Computed values

compound, symmetry, functional, result
CoBeSi, P4/nmm, r2SCAN, shear modulus G 77 GPa; modulus of elasticity in tension 198 GPa
Li2HfO3, Immm, r2SCAN, atomic volume 9.8 Å³/atom
TaIr2, P63/mmc, r2SCAN, E_form -0.66 eV/atom
CoFeF6, P2/m, r2SCAN+U, atomic volume 14.0 Å³/atom
LiRuIn2, Fm-3m, r2SCAN, E_form -0.21 eV/atom
ScCrC2, P63/mmc, r2SCAN, K_0 190 GPa
TcTe2Cl12, R-3m, r2SCAN+rVV10, magnetic moment 0.00 μB per atom
HfIr3B, Pm-3m, PBE, E_form -0.58 eV/atom
Mn2TiO5, P-1, r2SCAN+U, calculated density 4.67 g/cm3
CaMgSn, Pnma, PBE, magnetic moment 0.00 μB per atom
Na2CuAuBr6, P1, HSE06, calculated bandgap energy 0.64 eV
CsBiCl6, F-43m, HSEsol, E_form -1.02 eV/atom
CsBaYF6, R3, HSE06, E_form -3.84 eV/atom
Tl4WO5, F-43m, HSE06, calculated smallest direct gap 3.70 eV
NaLi2B2O4F, Amm2, r2SCAN, calculated density 2.32 g/cm3; decomposition energy (negative if stable) 59 meV per atom; E_coh 5.47 eV/atom
BeSiN2, P-4m2, PBE, E_form -1.19 eV/atom